Calculations on In3HgBa [I4mm] with r²SCAN yield a number of electrons in occupied 5p states per Ba atom of 6.0, a mean energy of the filled barium 5p states measured from the Fermi level of -14.14 eV, a number of electrons in occupied 5d states per Hg atom of 9.9, a mean energy of the filled mercury 5d states measured from the Fermi level of -7.78 eV, a number of electrons in occupied 5s states per In atom of 1.3 and a mean energy of the filled indium 5s states measured from the Fermi level of -5.40 eV.

Calculations on CsLaN4H8 [Cc] with r²SCAN yield a number of electrons in occupied 2p states per N atom of 4.3, a DOS-weighted average of E − E_VBM over occupied N 2p states of -2.53 eV, a number of electrons in occupied 1s states per H atom of 0.4 and a DOS-weighted average of E − E_VBM over occupied H 1s states of -5.53 eV.

Calculations on SnBi3K3S8 [R-3m] with r2SCAN+rVV10 yield a number of electrons in occupied 3p states per K atom of 6.0, a DOS-weighted average of E − E_VBM over occupied K 3p states of -13.09 eV, a number of electrons in occupied 6s states per Bi atom of 2.0, a DOS-weighted average of E − E_VBM over occupied Bi 6s states of -9.52 eV, a number of electrons in occupied 6p states per Bi atom of 2.1 and a number of electrons in occupied 5s states per Sn atom of 1.2.

Calculations on AlCu2 [Cmcm] with r²SCAN yield a number of electrons in occupied 3d states per Cu atom of 9.7, a mean energy of the filled copper 3d states measured from the Fermi level of -3.66 eV, a number of electrons in occupied 3p states per Al atom of 2.7 and a mean energy of the filled aluminum 3p states measured from the Fermi level of -4.25 eV.